Computed values

Compound & Space group & Case & Functional & Remark & Result \\
\hline
A15 SnTa$_3$ & - & cell and coordinates from the r²SCAN meta-GGA & r2SCAN + spin-orbit coupling + Boltzmann transport with a constant relaxation time & the same calculation in r2SCAN missed its lab check on Hall coefficients for a constant mean free path & ordinary Hall coefficient R$_0$ in the weak-field limit at 295 K (negative for electron-like carriers) 4.17 ×10⁻¹⁰ m³/C \\
LaZnSn & P63/mmc & r2SCAN structure & r2SCAN + Boltzmann transport with a constant relaxation time & this method missed its lab check on Hall coefficients for a constant mean free path; the mean Hall coefficient's sign depends on the scattering that is assumed & ordinary R$_H$ at 295 K (H ∥ a, low-field limit, negative if electron-like) 1.14 ×10⁻¹⁰ m³/C; low-field ordinary Hall coeff. (295 K, B ∥ c, n-type negative) 16.2 ×10⁻¹⁰ m³/C; direction-averaged ordinary low-field Hall coefficient R$_H$ at 295 K (negative for electrons) 6.15 ×10⁻¹⁰ m³/C \\
Au$_2$Be & I4/mmm & - & PBEsol + Boltzmann transport with electron-phonon scattering & the same calculation in r2SCAN missed its lab check on Hall coefficients for a constant mean free path; the functionals disagree on the Hall coefficient's sign & ordinary R$_H$ at 295 K (H ∥ a, low-field limit, negative if electron-like) 0.221 ×10⁻¹⁰ m³/C; low-field ordinary Hall coeff. (295 K, B ∥ c, n-type negative) -0.166 ×10⁻¹⁰ m³/C; direction-averaged ordinary low-field Hall coefficient R$_H$ at 295 K (negative for electrons) 0.092 ×10⁻¹⁰ m³/C; Hall mobility μ$_H$ limited by electron-phonon scattering (T = 295 K, from orientationally averaged quantities) 1.4 cm2/V·s \\
Au$_3$Cd & Pm-3m & cell and coordinates from the r²SCAN meta-GGA & HSE06 + Boltzmann transport with a constant relaxation time & the same calculation in r2SCAN missed its lab check on Hall coefficients for a constant mean free path & ordinary Hall coefficient R$_0$ in the weak-field limit at 295 K (negative for electron-like carriers) -0.367 ×10⁻¹⁰ m³/C \\
Bi2Ge3Te6 & R3m & r2SCAN structure & r2SCAN + spin-orbit coupling + Boltzmann transport with a constant relaxation time & the same calculation in r2SCAN missed its lab check on Hall coefficients for a constant mean free path; without dispersion, so weakly bound layers or chains may lie too far apart; its Fermi surface is small, so slight doping could change this greatly; it has a gap, or nearly one, in some functional, so may be no metal; a component's sign depends on the scattering that is assumed & ordinary R$_H$ at 295 K (H ∥ a, low-field limit, negative if electron-like) -234 ×10⁻¹⁰ m³/C; low-field ordinary Hall coeff. (295 K, B ∥ c, n-type negative) 705 ×10⁻¹⁰ m³/C; direction-averaged ordinary low-field Hall coefficient R$_H$ at 295 K (negative for electrons) 78.8 ×10⁻¹⁰ m³/C \\
Au$_2$Ca$_2$Pb & P4/mbm & cell and coordinates from the r²SCAN meta-GGA & HSE06 + Boltzmann transport with a constant relaxation time & the same calculation in r2SCAN missed its lab check on Hall coefficients for a constant mean free path; the mean Hall coefficient's sign depends on the scattering that is assumed & ordinary R$_H$ at 295 K (H ∥ a, low-field limit, negative if electron-like) -0.068 ×10⁻¹⁰ m³/C; low-field ordinary Hall coeff. (295 K, B ∥ c, n-type negative) 4.03 ×10⁻¹⁰ m³/C; direction-averaged ordinary low-field Hall coefficient R$_H$ at 295 K (negative for electrons) 1.30 ×10⁻¹⁰ m³/C \\
CuSe$_2$Tl & I-42d & cell and coordinates from the r²SCAN meta-GGA & HSE06 + Boltzmann transport with a constant mean free path & the same calculation in r2SCAN missed its lab check; its Fermi surface is small, so slight doping could change this greatly; it has a gap, or nearly one, in some functional, so may be no metal & ordinary R$_H$ at 295 K (H ∥ a, low-field limit, negative if electron-like) -8330 ×10⁻¹⁰ m³/C; low-field ordinary Hall coeff. (295 K, B ∥ c, n-type negative) -19700 ×10⁻¹⁰ m³/C; direction-averaged ordinary low-field Hall coefficient R$_H$ at 295 K (negative for electrons) -12100 ×10⁻¹⁰ m³/C \\
In$_4$K & I4/mmm & cell and coordinates from the r²SCAN meta-GGA & HSE06 + Boltzmann transport with a constant relaxation time & the same calculation in r2SCAN missed its lab check on Hall coefficients for a constant mean free path; the mean Hall coefficient's sign depends on the scattering that is assumed; so anisotropic that a polycrystal's value can lie far from the mean & ordinary R$_H$ at 295 K (H ∥ a, low-field limit, negative if electron-like) -2.01 ×10⁻¹⁰ m³/C; low-field ordinary Hall coeff. (295 K, B ∥ c, n-type negative) 1.88 ×10⁻¹⁰ m³/C; direction-averaged ordinary low-field Hall coefficient R$_H$ at 295 K (negative for electrons) -0.714 ×10⁻¹⁰ m³/C \\